According to r²SCAN+rVV10, the (100) face of K3In2AlTe6 (space group #140) has a surface energy of 0.30 J/m².
According to r2SCAN, the (001) face of CoAlO3 (space group #12) (spin-restricted) has a surface energy of 2.45 J/m².
According to r²SCAN+rVV10, the (10-12) face of Na2Th3Ge3 (space group #193) has a surface energy of 1.12 J/m².
At the r2SCAN level, the (110) surface of ScHfOs2 (space group Fm-3m) shows a surface energy of 2.60 J/m².
At the r²SCAN+rVV10 level, the (01-18) face of In3Se2 (space group #166) shows a surface energy of 0.39 J/m².
According to r²SCAN+rVV10, the (120) face of trinickel boride (Ni3B) (space group #62) (spin-restricted) has a surface energy of 3.09 J/m².
According to r²SCAN+rVV10, the (01-12) face of MgPt3 (space group #166) (remark: perhaps lowered by a distortion) has a surface energy of 1.47 J/m².
At the r2SCAN level, the (0001) face of InSbSe (space group #156) shows a surface energy of 0.04 J/m².
At the r2SCAN level, the (101) surface of CuAu5In (space group P21/m) shows a surface energy of 0.84 J/m².
At the PBEsol level, the (10-11) surface of Sc3WRe5 (space group R-3m) shows a surface energy of 2.82 J/m².
According to r2SCAN, the (011) surface of In3GeO6 (space group Cmc21) has a surface energy of 0.46 J/m².
At the r2SCAN level, the (0001) face of Cu2SeS (space group #156) shows a surface energy of 0.29 J/m².
According to r2SCAN, the (110) face of TaNbWRe (space group #216) has a surface energy of 3.21 J/m².
According to r2SCAN, the (010) surface of Sr2MnCu2N (space group Cmmm) has a surface energy of 0.83 J/m².
At the r2SCAN level, the (110) surface of Lu2Ir3Al9 (space group Cmcm) shows a surface energy of 1.76 J/m².
At the r2SCAN level, the (170) face of Zn2Be3Te5 (space group #36) shows a surface energy of 0.31 J/m².